First-principles data

[DFT (r2SCAN)] BaTi5GaN2 in P4/mmm: mass density = 4.77 g cm⁻³, E_hull (compound itself excluded from the hull) = 319 meV per atom, cohesive energy (E_coh) = 5.03 eV/atom, total DOS at the Fermi energy = 0.74 per eV per atom
[DFT (r2SCAN)] titanium iridium oxide (TiIr2O6) in Pmn2_1: mass density = 9.21 g cm⁻³, E_hull (compound itself excluded from the hull) = 31 meV per atom, cohesive energy (E_coh) = 5.71 eV/atom, total DOS at the Fermi energy = 0.35 per eV per atom
[DFT (r2SCAN)] hafnium iron silicide (HfFeSi) in P-62m: mass density = 9.82 g cm⁻³, E_hull (compound itself excluded from the hull) = 16 meV per atom, cohesive energy (E_coh) = 5.90 eV/atom, total DOS at the Fermi energy = 0.36 per eV per atom
[DFT (r2SCAN)] lanthanum niobium germanide (La3Nb2Ge2) in P4/mmm: mass density = 6.81 g cm⁻³, E_hull (compound itself excluded from the hull) = 133 meV per atom, cohesive energy (E_coh) = 5.15 eV/atom, total DOS at the Fermi energy = 0.60 per eV per atom
[DFT (r2SCAN)] aluminum silicide (Al2Si) in Cmcm: mass density = 2.64 g cm⁻³, E_hull (compound itself excluded from the hull) = 44 meV per atom, cohesive energy (E_coh) = 3.91 eV/atom, total DOS at the Fermi energy = 0.27 per eV per atom
[DFT (r2SCAN)] TiSi2N4 in Fd-3m: mass density = 4.14 g cm⁻³, cohesive energy (E_coh) = 5.87 eV/atom
[r2SCAN+rVV10] ZrO(SeO3) in P2_1/c, without spin polarization: mass density = 4.27 g cm⁻³, cohesive energy (E_coh) = 5.49 eV/atom
[DFT (r2SCAN)] manganese iron oxide (MnFeO3) in R3: mass density = 5.33 g cm⁻³, E_hull (compound itself excluded from the hull) = 19 meV per atom, cohesive energy (E_coh) = 5.14 eV/atom; vs experiment: MnFeO3 (bixbyite, Ia-3): density = 4.945 g/cm³
[DFT (r2SCAN)] copper zirconium ruthenium oxide (Cu2ZrRuO6) in Pmn2_1: mass density = 6.33 g cm⁻³, E_hull (compound itself excluded from the hull) = 78 meV per atom, cohesive energy (E_coh) = 5.39 eV/atom
[r2SCAN+rVV10] ordered Hg0.4Zn0.6O in P-3m1: mass density = 10.01 g cm⁻³, E_hull (compound itself excluded from the hull) = 147 meV per atom, cohesive energy (E_coh) = 3.11 eV/atom, total DOS at the Fermi energy = 0.11 per eV per atom
[r2SCAN+rVV10] ZrAu2AsP in Pm: mass density = 10.11 g cm⁻³, E_hull (compound itself excluded from the hull) = 63 meV per atom, cohesive energy (E_coh) = 4.62 eV/atom, total DOS at the Fermi energy = 0.28 per eV per atom
[r2SCAN+U] Cs3FeI2Br3F in Pc: mass density = 4.02 g cm⁻³, E_hull (compound itself excluded from the hull) = 72 meV per atom
[r2SCAN+rVV10] NiTe2 in R-3m: mass density = 7.34 g cm⁻³, E_hull (compound itself excluded from the hull) = 22 meV per atom, cohesive energy (E_coh) = 3.53 eV/atom, total DOS at the Fermi energy = 0.51 per eV per atom; vs experiment: NiTe2 (melonite, P-3m1): density = 7.73 g/cm³ (natural mineral, composition may vary towards NiTe)
[r2SCAN+rVV10] Pd2S in I-42d: mass density = 8.27 g cm⁻³, E_hull (compound itself excluded from the hull) = 163 meV per atom, cohesive energy (E_coh) = 4.17 eV/atom, total DOS at the Fermi energy = 0.49 per eV per atom
[r2SCAN+rVV10] NaSc3Sb2O8 in P-3m1: mass density = 3.79 g cm⁻³, E_hull (compound itself excluded from the hull) = 236 meV per atom, cohesive energy (E_coh) = 5.62 eV/atom
[r2SCAN+rVV10] Mn2Te2Se in C2/m: mass density = 6.17 g cm⁻³, E_hull (compound itself excluded from the hull) = 57 meV per atom, total DOS at the Fermi energy = 0.28 per eV per atom
[DFT (r2SCAN)] SiO in C2: mass density = 2.46 g cm⁻³, E_hull (compound itself excluded from the hull) = 52 meV per atom, cohesive energy (E_coh) = 5.97 eV/atom; vs experiment: SiO (phase not stated): density = 2.1 g/cm³
[r2SCAN+U] cadmium gallium molybdenum oxide (CdGaMoO4) in R3m: mass density = 6.50 g cm⁻³
[DFT (r2SCAN)] platinum germanide (Pt4Ge) in P4/mmm: mass density = 17.92 g cm⁻³, E_hull (compound itself excluded from the hull) = 71 meV per atom, cohesive energy (E_coh) = 5.51 eV/atom, total DOS at the Fermi energy = 0.73 per eV per atom
[DFT (r2SCAN)] chromium niobium nitride (Cr2Nb3N6) in P6_3/mcm: mass density = 6.71 g cm⁻³, E_hull (compound itself excluded from the hull) = 105 meV per atom, cohesive energy (E_coh) = 5.98 eV/atom, total DOS at the Fermi energy = 0.23 per eV per atom
[DFT (r2SCAN)] chromium silicide (Cr4Si3) in R-3: mass density = 5.64 g cm⁻³, E_hull (compound itself excluded from the hull) = 162 meV per atom, cohesive energy (E_coh) = 4.06 eV/atom, total DOS at the Fermi energy = 0.45 per eV per atom
[DFT (r2SCAN)] BaSn2AsN in C2/c: mass density = 5.56 g cm⁻³, E_hull (compound itself excluded from the hull) = 183 meV per atom, cohesive energy (E_coh) = 3.62 eV/atom
[DFT-PBEsol] Lu-Y-Mn compound LuYMn4 in I-4m2: mass density = 8.70 g cm⁻³, E_hull (compound itself excluded from the hull) = 96 meV per atom, total DOS at the Fermi energy = 1.08 per eV per atom
[DFT (r2SCAN)] nickel palladium boride (Ni2Pd3B) in P4_332: mass density = 9.96 g cm⁻³, E_hull (compound itself excluded from the hull) = 164 meV per atom, cohesive energy (E_coh) = 4.67 eV/atom, total DOS at the Fermi energy = 0.65 per eV per atom
[r2SCAN+rVV10] Na3LiCd2Bi2O in Immm: mass density = 6.15 g cm⁻³, E_hull (compound itself excluded from the hull) = 96 meV per atom, cohesive energy (E_coh) = 2.43 eV/atom, total DOS at the Fermi energy = 0.00 per eV per atom
[DFT (r2SCAN)] magnesium tantalum nitride (MgTaN2) in I4_1/amd: mass density = 9.53 g cm⁻³, cohesive energy (E_coh) = 6.10 eV/atom, total DOS at the Fermi energy = 0.20 per eV per atom
[r2SCAN+rVV10] RhSbO3(TeO3) in P1: mass density = 6.12 g cm⁻³, E_hull (compound itself excluded from the hull) = 118 meV per atom, cohesive energy (E_coh) = 4.30 eV/atom
[r2SCAN+rVV10] cobalt hafnium selenide (CoHf2Se6) in C2/m: mass density = 7.41 g cm⁻³, E_hull (compound itself excluded from the hull) = 34 meV per atom, cohesive energy (E_coh) = 4.96 eV/atom
[r2SCAN+U] Ni3BBrO8 in R-3m: mass density = 4.31 g cm⁻³, E_hull (compound itself excluded from the hull) = 329 meV per atom
[r2SCAN+rVV10] Sc3AsO6 in R-3: mass density = 3.89 g cm⁻³, E_hull (compound itself excluded from the hull) = 49 meV per atom, cohesive energy (E_coh) = 6.50 eV/atom
[r2SCAN+rVV10] cadmium thorium selenide (CdTh5Se4) in R-3m: mass density = 9.73 g cm⁻³, E_hull (compound itself excluded from the hull) = 82 meV per atom, cohesive energy (E_coh) = 5.74 eV/atom, total DOS at the Fermi energy = 0.77 per eV per atom
[r2SCAN+rVV10] palladium iridium sulfide (Pd2Ir2S5) in R-3m: mass density = 8.58 g cm⁻³, E_hull (compound itself excluded from the hull) = 200 meV per atom, cohesive energy (E_coh) = 4.68 eV/atom, total DOS at the Fermi energy = 0.43 per eV per atom